Calculated properties

When CuLaO₃ (No. 167) is calculated with BEEF-vdW, the formation energy from the elements is -2.06 eV/atom. When GaInSe₂ (No. 156) is calculated with PET-OMat-S+D3(BJ) (machine-learned potential), the formation energy from the elements is -0.50 eV/atom. We ran SCAN+rVV10 on wurtsalt ZnZrN2 (P3m1) (remark: doubtful: it includes the strain energy of another functional's geometry) and found that its formation energy from the elements is -1.19 eV/atom. When MgZrAl (P-62m) is calculated with DFT-PBEsol, the formation energy from the elements is -0.22 eV/atom. We ran DFT-PBEsol on InRu₂Ta (No. 123) and found that its formation energy from the elements is -0.32 eV/atom. When NiRu₃Zr₂SiGe₂ (No. 6) is calculated with PET-OMat-S (machine-learned potential), the formation energy from the elements is -0.57 eV/atom. We ran DFT-PBEsol on Ag₃Li₂Lu (No. 164) and found that its formation energy from the elements is -0.18 eV/atom. When KNaLiRhH6 (F-43m) is calculated with PET-OMAD-S (machine-learned potential), the formation energy from the elements is -0.37 eV/atom.